{"formula": "N5 Ta4 Ti1", "sg": "R-3m", "xc": "r2SCAN meta-GGA", "remark": "the magnetic order is undecided", "net magnetic moment [μB/atom]": 0.08}
{"formula": "anatase HfO2", "sg": "I4_1/amd", "case": "spin-restricted", "xc": "DFT (PBE)", "theoretical band gap [eV]": 4.42, "observed": "HfO2 (phase not stated): band gap 6.0 eV (gate dielectric)"}
{"formula": "Al1 F6 Li1 Tl1", "sg": "P-31c", "xc": "r2SCAN meta-GGA", "net magnetic moment [μB/atom]": 0.00}
{"formula": "C3 Mg4 N12", "sg": "R-3m", "xc": "r2SCAN meta-GGA", "density [g/cm³]": 2.24, "energy above competing phases [meV/atom]": 122, "cohesive energy [eV/atom]": 5.03}
{"formula": "Br3 Ca3 P1", "sg": "Pm-3m", "xc": "r2SCAN+rVV10", "density [g/cm³]": 3.27, "energy above competing phases [meV/atom]": 20, "cohesive energy [eV/atom]": 4.12}
{"formula": "RbMgCl3", "sg": "P63/mmc", "xc": "r2SCAN+rVV10", "net magnetic moment [μB/atom]": 0.00}
{"formula": "Cs4 Na2 Se3", "sg": "Cmcm", "xc": "DFT (PBE)", "volume [Å³/atom]": 43.9}
{"formula": "sulvanite-type Cu3TaSe4", "xc": "HSE06 hybrid DFT", "theoretical least direct gap [eV]": 3.09, "density [g/cm³]": 6.01, "energy above competing phases [meV/atom]": -127}
{"formula": "H2 K3 P1 Zn1", "sg": "Imm2", "xc": "r2SCANh", "net magnetic moment [μB/atom]": 0.00}
{"formula": "Cl6 Tc1 Tl2", "sg": "Fm-3m", "xc": "r2SCAN meta-GGA", "largest atomic moment [μB]": 2.04, "magnetisation [T]": 0.00, "lead of parallel spins over the best other order [meV per magnetic atom]": -11}
{"formula": "SrFe2O4", "sg": "Cm", "xc": "r2SCAN+U", "largest atomic moment [μB]": 3.68, "magnetisation [T]": 0.00, "lead of parallel spins over the best other order [meV per magnetic atom]": -331.6}
{"formula": "Bi1 K1 O7 P2", "sg": "P2_1/c", "xc": "r2SCAN meta-GGA", "volume [Å³/atom]": 15.5}
{"formula": "ordered In0.5Al0.5P", "sg": "I-42d", "xc": "HSEsol", "theoretical band gap [eV]": 2.23, "observed": "In0.5Al0.5P (alloy, F-43m): smallest direct gap 2.61 eV (film, 6e+17 carriers per cm³, p-type cladding layer in laser structure, photoreflectance)"}
{"formula": "F4 Li1 Ti1", "sg": "I-4m2", "xc": "r2SCAN meta-GGA", "net magnetic moment [μB/atom]": 0.00}
{"formula": "La2O2(TeO3)", "sg": "P21", "xc": "DFT (PBE)", "volume [Å³/atom]": 17.7}
{"formula": "Ni2Be3B2", "sg": "C2/c", "xc": "DFT (PBE)", "shear modulus [GPa]": 103, "Young's modulus [GPa]": 262}
{"formula": "KAlSiO4", "sg": "R-3m", "xc": "r2SCAN+rVV10", "formation energy [eV/atom]": -3.04, "observed": "K2Al2Si2O8 (phase not stated): formation enthalpy -4217.1 kJ/mol (298 K)"}
{"formula": "C1 Ca2 I2 N2", "sg": "C2/m", "xc": "a fit to the RPA's screening (on r2SCAN's bands)", "inverse range of the screening [Å⁻¹]": 1.22}
{"formula": "Nb1 Se2", "sg": "P6_3/mmc", "xc": "vdW-DF-cx", "formation energy [eV/atom]": -0.88}
{"formula": "Cs1 Fe2 K1 O4", "sg": "P2_1", "xc": "r2SCAN meta-GGA", "volume [Å³/atom]": 17.0}
{"formula": "B2 F2 O3 Pb1", "sg": "Iba2", "xc": "r2SCAN+rVV10", "density [g/cm³]": 6.20, "energy above competing phases [meV/atom]": 31, "cohesive energy [eV/atom]": 5.86}
{"formula": "rock-salt ScN", "sg": "Fm-3m", "xc": "r2SCAN+rVV10", "formation energy [eV/atom]": -2.26, "observed": "formation enthalpy -285 kJ/mol (298 K)"}
{"formula": "Ba3 Cl9 Sr2", "sg": "P-4", "case": "spin-restricted", "xc": "r2SCAN+rVV10", "theoretical least direct gap [eV]": 0.46}
{"formula": "Cr3 Ge3 Hf1 Ti2", "sg": "Amm2", "case": "double counting: fixed, kelvin: 600", "xc": "PBEsol+DMFT at 600 K with a fixed double counting, paramagnetic", "paramagnet's gap by DMFT [eV]": 0.0, "mass enhancement by DMFT": 3.1, "electronic heat capacity coefficient γ by DMFT, per formula unit [mJ/(mol K²)]": 144.3, "lasting local moment by DMFT [μB]": 1.8, "instantaneous local moment by DMFT [μB]": 2.70}
{"formula": "B2 Ni2 V1 W1", "sg": "P2_1/m", "xc": "DFT (PBE)", "density [g/cm³]": 10.31, "energy above competing phases [meV/atom]": 30, "cohesive energy [eV/atom]": 6.42, "states at Fermi level [per eV per atom]": 0.60}
{"formula": "Br1 Mo1 N1", "sg": "C2/m", "xc": "r2SCAN meta-GGA", "net magnetic moment [μB/atom]": 0.00}
{"formula": "C5 Hf1 Ta4", "sg": "I4/m", "xc": "r2SCAN meta-GGA", "theoretical band gap [eV]": 0.00}
{"formula": "Cs3Co3FeO8", "sg": "P2", "xc": "r2SCAN+U", "formation energy [eV/atom]": -1.41}
{"formula": "Li1 O2 V1", "sg": "P6_3mc", "xc": "r2SCAN+U", "net magnetic moment [μB/atom]": 0.00}
{"formula": "Cu1 Te1", "sg": "P4_2/mnm", "xc": "r2SCAN+rVV10", "net magnetic moment [μB/atom]": 0.00}
{"formula": "Co1 Mn1 O6 Te1", "sg": "P-42_1m", "xc": "r2SCAN+U", "remark": "the magnetic order is undecided", "net magnetic moment [μB/atom]": 0.33}
{"formula": "O12 S3 Tc1 V1", "sg": "R3", "xc": "r2SCAN meta-GGA", "volume [Å³/atom]": 13.2}